Computed values

Task: estimate the HSE06 result for La(CN2)F (Pmmm).
Answer: formation energy -1.69 eV per atom